Calculated properties

rev-vdW-DF2//r2SCAN+rVV10 gives the reaction BH3(g) → BH2* + H* (dissociative adsorption) at the two atoms of one dimer (bare Si and bare Si) on bare Si0.75Ge0.25(001)-2×1 surface, epitaxially strained to silicon (−1.0%) (A = 2.36 nm² per surface cell) (remark: r2SCAN+rVV10 missed its lab check on barriers; one random arrangement of the alloy) an energy barrier measured from the adsorbed state of 0.09 eV, a TS energy vs. separated reactants of -1.83 eV and a backward reaction barrier of 0.03 eV. r2SCAN meta-GGA gives an O atom (bonded to 1 In, 2 Ga and 1 Zn; 2.67 Å from the defect) at an O vacancy (charge +2; the missing O was bonded to 2 In and 2 Ga; nearest metals In at 2.3 Å, Ga at 2.5 Å, In at 2.6 Å, Ga at 3.0 Å and Ga at 3.3 Å) in low-density a-InGaZnO4 model with ρ = 5.53 g·cm⁻³ (remark: not checked against measurements; a learned potential made the glass; without the cell's charged background, about 0.2 eV higher per unit of positive charge; with the core hole its sign may differ) an initial-state O 1s core-level binding energy shift relative to the O average in the defect-free film of 1.15 eV and an initial-state chemical shift of the O 1s XPS binding energy from the same atom's defect-free value of 0.29 eV. PBEsol on r2SCAN geometries predicts that W migration by the interstitial mechanism in ZrB2 (P6/mmm) (remark: not checked against measurements) has a true interstitial energy above the ground-state configuration on a host lattice site of 0.24 eV. r2SCAN+rVV10//rev-vdW-DF2 predicts that AlHBr2 adsorbed on the Al-terminated Al3Ti(110) surface (remark: the same calculation in rev-vdW-DF2 missed its lab check on binding energies) has a harmonic free energy of adsorption at 10 Pa and 200 °C of -0.95 eV, a harmonic free energy of adsorption at 10 Pa and 300 °C of -0.69 eV and a harmonic free energy of adsorption at 10 Pa and 400 °C of -0.43 eV. r2SCAN meta-GGA predicts that the asymmetric 70.5° tilt grain boundary about [110], (0 0 1)/(-2 2 1) in CsCl-type RuAl (remark: not checked against measurements) has a grain boundary energy per unit area of 1.27 J/m^2. PBE0-D3(BJ)/SMD//B3LYP-D4 predicts that the aqueous GeH(SiH3)(OH)-SiH3 + OH⁻ reaction (Ge–Si cleavage, SiGe cluster model) (associative pathway, 3 additional explicit waters, etchant concentration 1 mol/L) (remark: this method missed its lab check; the change with temperature is unreliable; ωB97M-V's barriers for Ge and SiGe are far above those from measured etch rates) has a log10 of the pseudo-first-order Eyring rate constant per bond in s⁻¹ at 80 °C and 1 mol/L etchant of -1.0. r2SCAN+rVV10 predicts that an isolated slab with 8 metal-atom layers built from bulk P42/nmc HfO2 in the (112) orientation (pristine surface, indexed using lattice parameters 3.6, 3.6 and 5.2 Å) (remark: not checked against measurements; it may have no barrier to the lower form; only metastable) has a separation of cation layers 7 and 8 (layer 1 at the face with the higher vacuum level) of 1.365 Å. r2SCAN+rVV10//rev-vdW-DF2 gives surface decomposition of NH2* to NH* + H* on the Si termination of NiSi2(111) (remark: the same calculation in rev-vdW-DF2 missed its lab check) a forward activation barrier from the adsorbed reactant of 1.76 eV. r2SCAN ΔSCF on r2SCAN+rVV10 geometries predicts that a C atom (in C3H9Si; bonded to 3 H and Si, and to Ti of the surface) of reacted SiMe3Cl (split into C3H9Si (on N and Ti) and Cl (on Ti)) on clean TiN(100) slab (0.86 nm⁻² coverage) (remark: not checked against measurements; other products may be lower) has a work-function-corrected C 1s BE shift (adsorbate-free surface Φ added) relative to C bonded to 3 H and Si in gas-phase TMSCl of -2.31 eV, an initial-state part of the C 1s shift (relative to C bonded to 3 H and Si in gaseous SiMe3Cl, after adding the adsorbate-free surface's work function) of -0.20 eV and a final-state (screening) part of the C 1s shift (relative to C bonded to 3 H and Si in gaseous SiMe3Cl, after adding the adsorbate-free surface's work function) of -2.11 eV. HSE06 hybrid DFT gives the Na interstitial (Na_i) in B-Nb2O5 (#15) (remark: a lower state may be missing; a further charge may be stable; this method missed its lab check) an upper limit of the stable charge-state range of 1 e and a lowest stable net charge of 0.00 e. LAK on r2SCAN geometries predicts that an O atom (bonded to 3 In at 2.03 to 2.11 Å) in amorphous In-Ga oxide (In:Ga = 1:1) (defect-free, quenched sample 4) (remark: such values missed their lab check; a learned potential made the glass) has a ¹⁷O quadrupolar coupling constant C_Q of 5.08 MHz. r2SCAN meta-GGA gives an O atom (bonded to 1 In and 2 Zn; 1.73 Å from the defect) at interstitial H (charge -1; as a hydroxyl; nearest metals Zn at 2.6 Å, In at 2.7 Å, In at 2.7 Å, In at 2.8 Å and Zn at 3.0 Å) in In-Ga-Zn oxide (amorphous, 2:1:2 metal atomic ratio) (remark: not checked against measurements; a learned potential made the glass; metals trap two of the electrons, and in HSE06 such forms are almost never as stable as charge +1; includes a lasting rearrangement of the glass; without the cell's charged background, about 0.2 eV higher per unit of positive charge; with the core hole its sign may differ) an initial-state O 1s core-level binding energy shift relative to the O average in the defect-free film of -0.30 eV and an initial-state chemical shift of the O 1s XPS binding energy from the same atom's defect-free value of 0.47 eV. CCSD(T)//ωB97X-D3(BJ) predicts that gaseous LaMe3 (name: trimethyllanthanum) (remark: not checked against measurements) has a vertical ionization potential of 8.17 eV, an IE_ad of 7.30 eV, a vertical EA of 0.70 eV, an adiabatic electron affinity of 0.75 eV and a VDE (anion) of 0.81 eV. DFT-LDA predicts that polar orthorhombic (Pca21) HfO2 with Mg on 3.12% of the cation sites and compensating vacancies on 1.56% of the O sites (clamped to the polar phase's (111) plane at +2% biaxial strain, in its own lowest orientation, one quasi-random Hf31MgO63 cell) (remark: not checked against measurements) has a minimum pseudocubic lattice parameter of 5.020 Å, an intermediate pseudocubic lattice constant of 5.036 Å and a longest pseudocubic lattice parameter of 5.220 Å. rev-vdW-DF2 predicts that the W_Pd defect 1.9 Å below the Pd(100) surface has a Δz of W from the topmost clean-surface atoms (positive outward) of -1.88 Å, a displacement Δr of W from its nominal lattice site of 0.05 Å, a W–Pd NN distance of 2.68 Å, a W Bader charge of 1.21 e and a maximum atomic displacement d_max in the host of 0.06 Å. HSE06 hybrid DFT predicts that a Na atom occupying a Ti lattice site (Na_Ti) in tetragonal O3PbTi (#99) (remark: the host's gap is unsure) has a (−1/−3) level relative to the valence band maximum of 0.37 eV and a (−1/−3) level's depth below the conduction band minimum of 2.78 eV.